DFT results

With vdW-DF-cx, we obtain for NiN<sub>4</sub>H<sub>6</sub>O<sub>4</sub> [C2/m, monoclinic] (at 2 gigapascals) (remark: doubtful) a harmonic mean of the directional hole effective masses of 7.672 m0.

Calculations on CuNiCo [P4/nmm, tetragonal] with rMGGAC (remark: doubtful: the run may have ended in a false, metastable or unconverged electronic or spin state) yield an electronic DOS in a window of about ±0.2 eV centered on the Fermi energy of 0.678 states/eV per atom, a spin polarization ratio near the Fermi energy of -54.79 % and a largest atomic spin magnetic moment of 2.025 μB.

With DFT-LDA, we obtain for AlFe<sub>3</sub>Ti<sub>2</sub> [P4/mmm, tetragonal] (in the V<sub>2</sub>Fe<sub>3</sub>Al lattice) (remark: doubtful: the average over energy may be far from the value at the Fermi level itself, and can even change the other way) an electronic DOS in a window of about ±0.2 eV centered on the Fermi energy of 0.809 states/eV per atom.

Calculations on perovskite-type Rh<sub>3</sub>CeB with CHGNet 0.3.0 (machine-learned potential) yield a polycrystalline shear modulus in the Voigt-Reuss-Hill approximation of 23.41 GPa, a Young's modulus (Voigt–Reuss–Hill average) of 67.67 GPa, an elastic stiffness constant C<sub>11</sub> of 271.2 GPa, an elastic stiffness constant C<sub>12</sub> of 172.1 GPa, an elastic stiffness constant C<sub>44</sub> of 13.42 GPa and a ν (Hill average) of 0.445.

Calculations on Al<sub>4</sub>In<sub>2</sub>As<sub>5</sub>Sb [P3m1, trigonal] (biaxial ε<sub>∥</sub> = +0.5%, (0001) plane) with MACE-MPA-0+D3(BJ) (machine-learned potential) yield a ΔE vs. the undeformed cell of 0.543 meV per atom and an average in-plane stress (σ<sub>xx</sub> + σ<sub>yy</sub>)/2 (tensile > 0) of 0.671 GPa.

With DFT (r2SCAN), we obtain for ordered GaTe<sub>0.5</sub>S<sub>0.5</sub> [P4/mmm, tetragonal] (at 2 gigapascals) an electronic DOS in a window of about ±0.2 eV centered on the Fermi energy of 0.319 states/eV per atom and an average v<sub>F</sub> of 9.409 10⁵ m/s.

Calculations on Co<sub>4</sub>BaO<sub>7</sub> [P6<sub>3</sub>/m, hexagonal] with DFT (r2SCAN) (remark: not the ground state) yield a theoretical E<sub>g</sub> of 0.00 eV.

Calculations on Na2TaBiSe6 [R-3] with SOGGA yield a theoretical E<sub>g</sub> of 0.00 eV.